DFT results

* tetragonal Pb4SSe3 in P4/mmm, neutral v_Se defect (site 1 of 2), 32-site supercell: DFT-PBEsol computed highest occupied to lowest unoccupied eigenvalue gap 0.000 eV
* CaMgSn in P4/nmm, As substituting for Sn, 1 in 8: DFT-HSE06 computed highest occupied to lowest unoccupied eigenvalue gap 0.000 eV
* zinc-blende InSb in F-43m: MS-PBEl computed highest occupied to lowest unoccupied eigenvalue gap 0.000 eV
* Sn5Ge2Si5 in P1, neutral Si vacancy (next to 2 Ge, 1 Si and 1 Sn), 24-atom cell: DFT-HSE06 computed highest occupied to lowest unoccupied eigenvalue gap 0.000 eV
* orthorhombic Au2KRbS2 in Amm2, P_S defect (6-fold site), substitution level 1/8: HISS computed highest occupied to lowest unoccupied eigenvalue gap 1.664 eV, net spin magnetisation per cell 1 μ_B, highest spin moment of any atom 0.391 μ_B
* MoWS4, neutral S_W defect in a sheet, 24-site supercell: DFT-r2SCAN computed highest occupied to lowest unoccupied eigenvalue gap 0.438 eV
* triclinic Cu2As2ClF9 in P1, middle pair: r2SCANh (remark: not the ground state) computed highest occupied to lowest unoccupied eigenvalue gap 2.678 eV, net spin magnetisation per cell 4 μ_B, highest spin moment of any atom 0.818 μ_B
* rock-salt YN, Re_Y defect, substitution level 1/16: DFT-PBEsol (remark: doubtful: the cell's symmetry or starting geometry may have kept it from a lower structure) computed highest occupied to lowest unoccupied eigenvalue gap 0.000 eV
* tetragonal AlFe2Mn in I4/mmm, Cr_Fe defect, substitution level 1/16: DFT-PBEsol (remark: doubtful: the moment doesn't fit the electron count, so bands are partly filled on this k-mesh) computed highest occupied to lowest unoccupied eigenvalue gap 0.000 eV
* β-Mg2SiO4, Mn_Si defect, substitution level 1/8: DFT-r2SCAN computed highest occupied to lowest unoccupied eigenvalue gap 1.135 eV
* orthorhombic SnPtS in Pca21, neutral v_Pt defect, 24-site supercell: TASK computed highest occupied to lowest unoccupied eigenvalue gap 0.184 eV
* Sb4Te3 in R-3m: DFT-HSE06 (remark: doubtful: the k-points may have missed a band edge, or a crossing of bands) computed highest occupied to lowest unoccupied eigenvalue gap 0.052 eV
* triclinic Ga4In4P7As in P1, neutral v_In defect (site 1 of 4), 32-site supercell: DFT-PBEsol computed highest occupied to lowest unoccupied eigenvalue gap 0.000 eV
* monoclinic NiRu2PtGe4 in Pm, Au_Ru defect (site 1 of 2), dopant: Au, 25%: DFT-HSE06 computed highest occupied to lowest unoccupied eigenvalue gap 0.000 eV
* anti-bixbyite Mg3N2, Ru_Mg defect, substitution level 1/24: rev-vdW-DF2 computed highest occupied to lowest unoccupied eigenvalue gap 0.249 eV
* rhombohedral AlGaS3 in R32, P_S defect (site 1 of 2), substitution level 1/24: DFT (LDA) computed highest occupied to lowest unoccupied eigenvalue gap 0.108 eV